Compound & Symmetry & Case & Functional & Remark & Bond length d of the most stretched Rh–Rh pair at a tensile strain of 0% [Å] & Bond length d of the most stretched Rh–Rh pair at a tensile strain of 1% [Å] & Bond length d of the most stretched Rh–Rh pair at a tensile strain of 2.5% [Å] & Bond length d of the most stretched Rh–Rh pair at a tensile strain of 5% [Å] & Bond length d of the most stretched Rh–Rh pair at a tensile strain of 7.5% [Å] & Bond length d of the most stretched Rh–Rh pair at a tensile strain of 10% [Å] \\
\hline
Rh & Fm-3m & under a constant hydrostatic tension of 2 GPa, in tension along [100], other stresses relaxed, stress and strain counted from the hydrostatic state & r²SCAN & run without spin, though a magnetic state lies lower at the highest stress & 2.694 & 2.703 & 2.718 & 2.744 & 2.772 & 2.801 \\